Calculated properties

Ca₂Cu₂BiSb (space group P-4m2, #115) was studied in r2SCAN+SOC, where its near-Fermi-level density of states (DOS, window half-width ≈ 0.4 eV) equals 0.068 states/eV per atom.

Within r2SCAN+rVV10, NbVS₂Se₂ (space group P-3m1, #164) (spins ferromagnetic) is found to have a near-Fermi-level density of states (DOS, window half-width ≈ 0.4 eV) of 0.545 states/eV per atom, a degree of spin polarisation around EF of 40.54 % and a largest on-site spin moment of 1.309 μ_B.

Within r2SCAN+SOC, CeFe₂Al₃ (space group P6/mmm, #191) (remark: doubtful) is found to have a near-Fermi-level density of states (DOS, window half-width ≈ 0.4 eV) of 1.050 states/eV per atom, a largest on-site spin moment of 2.432 μ_B and a largest orbital moment magnitude on any atom of 0.159 μ_B.

Within WC, TaTiP (space group Pnma, #62) is found to have a near-Fermi-level density of states (DOS, window half-width ≈ 0.4 eV) of 0.425 states/eV per atom.

LaFe3O4 (space group Pm-3n) (on the lattice of LaAg3O4) was studied in HSE06, where its near-Fermi-level density of states (DOS, window half-width ≈ 0.4 eV) equals 0.313 states/eV per atom, its degree of spin polarisation around EF equals -69.14 % and its largest on-site spin moment equals 3.581 μ_B.

Within MS-B86bl, Sr₄Au₂O (space group P2₁/m, #11) is found to have a near-Fermi-level density of states (DOS, window half-width ≈ 0.4 eV) of 0.472 states/eV per atom.

NbW (space group P4/mmm, #123) was studied in vdW-DF3-opt2, where its near-Fermi-level density of states (DOS, window half-width ≈ 0.4 eV) equals 0.685 states/eV per atom and its configurational energy (Fd-3m ordering taken as zero) equals 17.42 meV atom⁻¹.

Within rev-vdW-DF2, CrAu2 (space group I4/mmm) is found to have a near-Fermi-level density of states (DOS, window half-width ≈ 0.4 eV) of 0.685 states/eV per atom and a largest on-site spin moment of 3.345 μ_B.